{"compound": "V5Ge(100) surface", "space_group": "Cmmm", "system": "slab thickness = 10.3 Å", "method": "HISS", "remark": "doubtful: it includes the strain energy of another functional's geometry", "E_surf [J m-2]": 2.86}
{"compound": "LiRh4GaO8", "space_group": "F-43m", "system": "neutral antisite Ga on the Li sublattice, 56-atom supercell, elemental reference states", "method": "PET-OMat-S (machine-learned potential)", "defect formation energy [eV]": 2.23}